Simulation summary

At the PBEsol level, a (001)-oriented slab of Ge$_3$Te$_4$ (film thickness ~12 Å) shows a computed band-gap energy of 0.0 eV.
At the r²SCAN level, a C-on-N substitution (next to 3 Ga and 3 In) in Sc$_3$In$_2$GaN$_6$ (No. 164) (1 in every 18 substituted) shows a total spin moment m$_s$ of the cell of 1 μ_B and a largest on-site spin moment of 0.352 μ_B.
At the r²SCAN level, ordered Mg$_{0.5}$Zn$_{0.5}$Sc (No. 99) shows a heat of formation of -0.1 eV per atom.
At the r2SCAN+SOC level, La$_4$SnAsS$_2$ (No. 10) shows a D(E) averaged from about 0.4 eV below to about 0.4 eV above E$_F$ of 0.330 states/eV per atom.